formula  case  method  remark  result
an isolated pair of neutral Ge and Pd atoms  lowest electronic state found, relative to the separate atoms  scalar-relativistic Hartree-Fock  not checked against measurements  interaction energy (0.3 Å apart) 9166.4 eV; interaction energy (0.35 Å apart) 6118.2 eV; interaction energy (0.4 Å apart) 4271.9 eV; interaction energy (0.45 Å apart) 3091.0 eV; interaction energy (0.5 Å apart) 2202.7 eV; interaction energy (0.6 Å apart) 1167.8 eV
pair of neutral Kr and Tc atoms in vacuum  lowest electronic state found, relative to the separate atoms  scalar-relativistic Hartree-Fock  not checked against measurements  interaction energy (1.3 Å apart) 59.19 eV; interaction energy (1.4 Å apart) 40.70 eV; interaction energy (1.5 Å apart) 28.45 eV; interaction energy (1.6 Å apart) 20.20 eV; interaction energy (1.8 Å apart) 10.37 eV; interaction energy (2 Å apart) 5.468 eV
an isolated pair of neutral Nb and Hg atoms  lowest electronic state found, relative to the separate atoms  scalar-relativistic PBE0  not checked against measurements  interaction energy (0.8 Å apart) 715.6 eV; interaction energy (0.9 Å apart) 434.0 eV; interaction energy (1 Å apart) 270.0 eV; interaction energy (1.1 Å apart) 172.2 eV; interaction energy (1.2 Å apart) 112.1 eV; interaction energy (1.3 Å apart) 74.20 eV
pair of neutral He and Sb atoms in vacuum  lowest electronic state found, relative to the separate atoms  scalar-relativistic r2SCAN  not checked against measurements  interaction energy (0.8 Å apart) 58.24 eV; interaction energy (0.9 Å apart) 37.10 eV; interaction energy (1 Å apart) 23.85 eV; interaction energy (1.1 Å apart) 15.57 eV; interaction energy (1.2 Å apart) 10.40 eV; interaction energy (1.3 Å apart) 7.172 eV
an isolated pair of neutral Ge and In atoms  lowest electronic state found, relative to the separate atoms  scalar-relativistic LDA  not checked against measurements  interaction energy (0.8 Å apart) 453.6 eV; interaction energy (0.9 Å apart) 280.7 eV; interaction energy (1 Å apart) 172.4 eV; interaction energy (1.1 Å apart) 106.4 eV; interaction energy (1.2 Å apart) 66.46 eV; interaction energy (1.3 Å apart) 41.88 eV
pair of neutral Si and Sr atoms in vacuum  lowest electronic state found, relative to the separate atoms  scalar-relativistic PBE0  not checked against measurements  interaction energy (0.5 Å apart) 1090.0 eV; interaction energy (0.6 Å apart) 613.3 eV; interaction energy (0.7 Å apart) 373.2 eV; interaction energy (0.8 Å apart) 243.7 eV; interaction energy (0.9 Å apart) 166.2 eV; interaction energy (1 Å apart) 114.8 eV
pair of neutral He and Pb atoms in vacuum  lowest electronic state found, relative to the separate atoms  scalar-relativistic Hartree-Fock  not checked against measurements; lacks spin-orbit coupling, which matters here  interaction energy (1.2 Å apart) 12.69 eV; interaction energy (1.3 Å apart) 8.542 eV; interaction energy (1.4 Å apart) 5.808 eV; interaction energy (1.5 Å apart) 3.988 eV; interaction energy (1.6 Å apart) 2.762 eV; interaction energy (1.8 Å apart) 1.350 eV
Tl + Tl system (two neutral atoms in free space)  lowest electronic state found, relative to the separate atoms  scalar-relativistic MP2  not checked against measurements  interaction energy (0.9 Å apart) 660.8 eV; interaction energy (1 Å apart) 417.7 eV; interaction energy (1.1 Å apart) 269.8 eV
pair of neutral Y and Te atoms in vacuum  lowest electronic state found, relative to the separate atoms  scalar-relativistic ωB97M-V  not checked against measurements  interaction energy (2.4 Å apart) -3.160 eV
pair of neutral Sc and Au atoms in vacuum  lowest electronic state found, relative to the separate atoms  scalar-relativistic PBE0  not checked against measurements  interaction energy (0.3 Å apart) 9370.0 eV; interaction energy (0.35 Å apart) 6282.9 eV; interaction energy (0.4 Å apart) 4317.6 eV; interaction energy (0.45 Å apart) 3043.4 eV; interaction energy (0.5 Å apart) 2204.4 eV; interaction energy (0.6 Å apart) 1232.5 eV
pair of neutral Ne and Rb atoms in vacuum  lowest electronic state found, relative to the separate atoms  scalar-relativistic Hartree-Fock  not checked against measurements  interaction energy (0.5 Å apart) 785.7 eV; interaction energy (0.6 Å apart) 463.7 eV; interaction energy (0.7 Å apart) 274.0 eV; interaction energy (0.8 Å apart) 164.9 eV; interaction energy (0.9 Å apart) 103.7 eV; interaction energy (1 Å apart) 68.67 eV
pair of neutral Cl and I atoms in vacuum  lowest electronic state found, relative to the separate atoms  scalar-relativistic Hartree-Fock  not checked against measurements  interaction energy (0.6 Å apart) 968.7 eV; interaction energy (0.7 Å apart) 583.1 eV; interaction energy (0.8 Å apart) 369.7 eV; interaction energy (0.9 Å apart) 247.1 eV; interaction energy (1 Å apart) 168.4 eV; interaction energy (1.1 Å apart) 115.8 eV
pair of neutral Na and Sr atoms in vacuum  lowest electronic state found, relative to the separate atoms  scalar-relativistic Hartree-Fock  not checked against measurements  interaction energy (0.2 Å apart) 8008.5 eV; interaction energy (0.25 Å apart) 5023.6 eV; interaction energy (0.3 Å apart) 3287.6 eV; interaction energy (0.35 Å apart) 2242.2 eV; interaction energy (0.4 Å apart) 1593.0 eV; interaction energy (0.45 Å apart) 1173.8 eV
pair of neutral Sr and Ru atoms in vacuum  lowest electronic state found, relative to the separate atoms  scalar-relativistic r2SCAN  not checked against measurements  interaction energy (0.3 Å apart) 10120.1 eV; interaction energy (0.35 Å apart) 6832.7 eV; interaction energy (0.45 Å apart) 3430.0 eV; interaction energy (0.5 Å apart) 2454.9 eV; interaction energy (0.6 Å apart) 1366.3 eV; interaction energy (0.7 Å apart) 819.6 eV
an isolated pair of neutral Cl and Sr atoms  lowest electronic state found, relative to the separate atoms  scalar-relativistic r2SCAN  not checked against measurements  interaction energy (0.5 Å apart) 1237.7 eV; interaction energy (0.6 Å apart) 707.3 eV; interaction energy (0.7 Å apart) 442.8 eV; interaction energy (0.8 Å apart) 291.4 eV; interaction energy (0.9 Å apart) 194.6 eV; interaction energy (1 Å apart) 129.1 eV
pair of neutral B and Na atoms in vacuum  lowest electronic state found, relative to the separate atoms  scalar-relativistic CCSD(T)  not checked against measurements  interaction energy (0.25 Å apart) 884.9 eV; interaction energy (0.3 Å apart) 628.4 eV; interaction energy (0.35 Å apart) 456.6 eV; interaction energy (0.4 Å apart) 332.9 eV; interaction energy (0.45 Å apart) 243.9 eV; interaction energy (0.5 Å apart) 180.2 eV